Computed values

1. In-Ga-O in the amorphous phase (In:Ga at. ratio 2:1), In atom (bonded to 6 O; 3.58 Å from the defect) at interstitial H (charge -1; as H on metal; nearest metals In at 1.8 Å, In at 2.0 Å, In at 2.1 Å, Ga at 3.2 Å and In at 3.5 Å): DFT-r2SCAN (remark: such values missed their lab check, which had only other elements; a learned potential made the glass; usually not the lowest form at this charge) C_Q (e²qQ/h) of ¹¹⁵In 273 MHz, quadrupolar asymmetry parameter η_Q 0.69
2. amorphous In2O3, In atom (bonded to 5 O; 3.28 Å from the defect) at interstitial H (charge -1; as H on metal; nearest metals In at 1.8 Å, In at 2.0 Å, In at 3.1 Å, In at 3.2 Å and In at 3.2 Å): DFT-r2SCAN (remark: such values missed their lab check, which had only other elements; a learned potential made the glass; usually not the lowest form at this charge) C_Q (e²qQ/h) of ¹¹⁵In 180 MHz, quadrupolar asymmetry parameter η_Q 0.78
3. In-Zn-O in the amorphous phase (In:Zn at. ratio 5:1), In atom (bonded to 6 O at 2.11 to 2.45 Å), melt-quench model no. 4, without defects: r²SCAN with semicore states (remark: such values missed their lab check, which had only other elements; a learned potential made the glass) C_Q (e²qQ/h) of ¹¹⁵In -166 MHz
4. In-Ga-O in the amorphous phase (In:Ga at. ratio 3:1), In atom (neighbours O at 2.11, 2.12, 2.14, 2.17, 2.21 and 2.57 Å; nearest metal In at 3.22 Å; 2.6 Å from the defect) at interstitial H (charge +1; as a hydroxyl; nearest metals Ga at 2.4 Å, In at 2.6 Å, In at 2.7 Å, In at 2.8 Å and In at 3.1 Å): DFT-r2SCAN (remark: such values missed their lab check, which had only other elements; a learned potential made the glass) C_Q (e²qQ/h) of ¹¹⁵In -144 MHz, quadrupolar asymmetry parameter η_Q 0.40
5. In-Zn-O in the amorphous phase (In:Zn at. ratio 2:1), In atom (bonded to 5 O and 1 H; to 6 O without the defect; 2.27 Å from the defect) at an O vacancy holding one H (charge +1; as H on metal; the missing O was bonded to 4 In; nearest metals In at 1.9 Å, In at 2.4 Å, In at 2.4 Å, In at 2.8 Å and Zn at 3.5 Å): LAK on r²SCAN geometries (remark: such values missed their lab check, which had only other elements; a learned potential made the glass) C_Q (e²qQ/h) of ¹¹⁵In 264 MHz